Calculated properties

decomposition of surface-bound CH<sub>2</sub>CHCH to surface-bound CH<sub>2</sub>CCH and hydrogen adatom on Cu(111) by harmonic transition-state theory on RPBE//rev-vdW-DF2 => log10 of the forward rate constant in s⁻¹ at 200 °C 1.3, log10 of the forward rate constant in s⁻¹ at 300 °C 3.4, log10 of the forward rate constant in s⁻¹ at 400 °C 4.9, log₁₀(k_−1/s⁻¹), reverse step, per site with θ = 1 for each reacting adsorbate, T = 300 °C 5.2
reaction AlH3(N(CH3)3)* → AlH3* + N(CH3)3* on Al-terminated θ-CuAl2(001) precovered with 1.1 dmap per nm², 1.83 nm² cell, dmap: 1-dimethylamino-2-propoxide by r2SCAN+rVV10//rev-vdW-DF2 (remark: the same calculation in rev-vdW-DF2 missed its lab check on clean surfaces' barriers; the surface itself rearranges; no saddle was found on the path; the clean surface's cell may differ in width) => adsorbate-induced change in the proposed pathway's maximum energy with respect to the clean surface (gas reference) 0.02 eV
bare C54-phase TiSi<sub>2</sub>(001), C atom (bonded to 2 H, C and Zn, and to Ti of the surface; one of 2 alike) of intact adsorbed ZnEt2, adsorption density 0.64 nm⁻² by r2SCAN ΔSCF on r2SCAN+rVV10 geometries (remark: not checked against measurements; the thin slab distorts; the surface is metastable, as it has a lower form) => core-level C 1s binding-energy shift (relative to C bonded to 2 H, C and Zn in gaseous ZnEt2, after adding the adsorbate-free surface's work function) -1.64 eV, initial-state part of the C 1s shift (relative to C bonded to 2 H, C and Zn in gaseous ZnEt2, after adding the adsorbate-free surface's work function) 0.82 eV, final-state (screening) part of the C 1s shift (relative to C bonded to 2 H, C and Zn in gaseous ZnEt2, after adding the adsorbate-free surface's work function) -2.46 eV
Si(111) with one H on each top Si atom, etch step (*Si)3SiH + Cl2(g) → (*Si)3SiCl + HCl(g) (Cl2 replacing H), 1.15 nm² surface cell by RPBE//r2SCAN+rVV10 (remark: r2SCAN+rVV10 missed its lab check on barriers; a lower path may exist) => intrinsic barrier from the adsorbed state 0.44 eV, transition state energy with respect to the separated reactants 0.59 eV, reverse reaction barrier with the products still adsorbed 3.00 eV, effective barrier including desorption, defined as the largest rise from any state to a later state 0.59 eV
gaseous ZnMe(OEt), name: ethoxo(methyl)zinc by ωB97M-V//ωB97X-D3(BJ) => E(cation, optimized) − E(cation, neutral geometry) -0.32 eV
H-covered GaN(0001), with one Al atom in the nearest like top site that isn't bonded to the site, reaction H* + H* → H2(g) (recombinative desorption) at two neighbouring top atoms (Ga-H and Ga-H), H-covered to 0.75 monolayer, 1.05 nm² periodic surface cell by r2SCAN+rVV10 => ΔE<sub>ZPE</sub> of activation -0.09 eV, zero-point energy correction to the reaction energy to the separated products -0.14 eV
electron-impact dissociative attachment of MoH(CO)₄ gas forming Mo(CO)₄ and H⁻ by r2SCAN-D4//ωB97X-D3(BJ) (remark: not checked against measurements) => thermodynamic energy threshold E<sub>thr</sub> at 0 K 0.98 eV
amorphous Si<sub>3</sub>N<sub>4</sub> bearing 4.3 NH<sub>2</sub> groups and 4.3 NH groups per square nanometer, C atom (in C7H6O; bonded to H, O and C, and to N of the surface) of reacted benzaldehyde (inserted into a surface Si-N bond), adsorption density 0.86 nm⁻² by r2SCAN ΔSCF on r2SCAN+rVV10 geometries (remark: not checked against measurements; one small patch, and a learned potential made the glass; the surface is metastable, as it has a lower form; other products may be lower) => core-level C 1s binding-energy shift (relative to C bonded to H, O and C in gaseous benzaldehyde) -1.11 eV, initial-state part of the C 1s shift (relative to C bonded to H, O and C in gaseous benzaldehyde) 0.33 eV, final-state (screening) part of the C 1s shift (relative to C bonded to H, O and C in gaseous benzaldehyde) -1.44 eV
gas-phase silylation Rh(acac)(cod) + Si2H6 → Rh(SiH3)(cod) + SiH3OC(CH3)(CHC(CH3)(O)), acac: acetylacetonate, cod: 1,5-cyclooctadiene by transition-state theory with Eckart tunneling on PW6B95-D3(BJ)//ωB97X-D3(BJ) (remark: not checked against measurements; a far lower saddle may exist) => common logarithm of the high-pressure limiting rate coefficient in cm³ molecule⁻¹ s⁻¹ at 100 °C -21.2, common logarithm of the high-pressure limiting rate coefficient in cm³ molecule⁻¹ s⁻¹ at 200 °C -19.8, common logarithm of the high-pressure limiting rate coefficient in cm³ molecule⁻¹ s⁻¹ at 300 °C -19.0, common logarithm of the high-pressure limiting rate coefficient in cm³ molecule⁻¹ s⁻¹ at 400 °C -18.4
Al/Ni-terminated NiAl(110) surface with adsorbed CpAl(N(CH<sub>3</sub>)<sub>2</sub>)2 by r2SCAN+rVV10//rev-vdW-DF2 (remark: the same calculation in rev-vdW-DF2 missed its lab check) => E<sub>form</sub> vs. Al(N(CH<sub>3</sub>)<sub>2</sub>)2Cp(g) -2.69 eV, ΔE<sub>form</sub> (ref. Al(s), CH<sub>4</sub>(g), NH<sub>3</sub>(g), H<sub>2</sub>(g)) 7.76 eV
bare Ru(0001) slab, reaction [C5H6O2]H* + Hf(MeCp)2Me(OMe) → [C5H6O2]Hf(MeCp)2(OMe)* + CH4 (Hf(MeCp)2Me(OMe) = methoxo(methyl)bis(methylcyclopentadienyl)hafnium) at a full inhibitor layer of acetylacetone (enol) (bound by Hacac → C5H7O2* + ½ H2; 2.5 per nm²), 1.57 nm² surface unit cell, gas-phase pressure of 10 Pa by transition-state theory on r2SCAN+rVV10 (remark: not checked against measurements; with estimated vibrations) => log10 of the net turnover frequency in s⁻¹ at 150 °C, neglecting competing reactions -7.5, log10 of the net turnover frequency in s⁻¹ at 250 °C, neglecting competing reactions -6.9, log10 of the net turnover frequency in s⁻¹ at 350 °C, neglecting competing reactions -6.5
Mg_Ga accompanied by added H near the interface of an a-SiO<sub>2</sub> layer on a-InGaZnO<sub>4</sub> (model #2), within non-crystalline InGaZnO<sub>4</sub>, 3.9 Å from interface no. 1 by HSE (remark: one site in one model) => total spin magnetization in charge state +1 1 Bohr magnetons, largest local magnetic moment by Hirshfeld analysis, on O, charge state +1 0.76 Bohr magnetons
O at an interstitial site in amorphous In-Ga oxide (In:Ga = 1:1 at. ratio), at a site where it rests at charge 0 as a peroxide ion, with O bonded to In at 2.17 Å, In at 2.19 Å, and O bonded to Ga at 1.96 Å, Ga at 2.20 Å, In at 2.29 Å, Fermi level at the conduction band minimum, against ½O2 by HSE (remark: a learned potential made the glass; not checked against measurements, and a related check on crystals missed; one site in one model) => defect formation energy, q = 0 1.09 eV, defect formation energy, q = -2 -0.88 eV
atomic H adsorbed on Ir(111) precovered with 5.0 O per nm², 1.61 nm² cell by optB88-vdW//rev-vdW-DF2 (remark: the same calculation in rev-vdW-DF2 missed its lab check on clean surfaces; the clean surface's cell may differ in width) => adsorption energy penalty vs. the clean surface (positive = weaker binding) 0.11 eV
gaseous B(PH3)⁺, singlet, cation of: (phosphine)boron by ωB97X-D3(BJ) => R_B–P 2.227 Å
the gas-phase dissociative electron attachment e⁻ + Ta(NtBu)H3 → TaH3⁻ + NtBu by CCSD(T)//ωB97X-D3(BJ) (remark: not checked against measurements) => thermodynamic energy threshold E<sub>thr</sub> at 0 K 5.96 eV